With optB88-vdW//rev-vdW-DF2, we obtain for the decomposition of surface-bound H2O2 to surface-bound OOH and H on Mo(110) with 8.9 coadsorbed Cl atoms per nm² (slab area 1.12 × 10⁻¹⁴ cm² per cell) (remark: the same calculation in rev-vdW-DF2 missed its lab check on clean surfaces' barriers; only an estimate, as no saddle converged; a reactant or product has no intact minimum) an apparent activation energy relative to the gas-phase reactant of 0.82 eV.

Calculations on the reaction HCOOH* → COOH* + H* on Ru(10-15) precovered with 8.9 CO per nm² (1.35 nm² cell) with RPBE//rev-vdW-DF2 (remark: the barrier may be too high, as the path starts above the reactants' lowest state; the layer rearranges into a higher form than its reference, and a lower one may exist; the search may have missed a lower arrangement of the layer; any barrier to entering the layer is left out) yield an apparent activation energy relative to the gas-phase reactant of 1.00 eV.

Calculations on the decomposition of surface-bound CH3CH2CH3 to surface-bound CH3CH2CH2 and hydrogen adatom on Rh(100) with RPBE//rev-vdW-DF2 yield an apparent activation energy relative to the gas-phase reactant of 0.99 eV.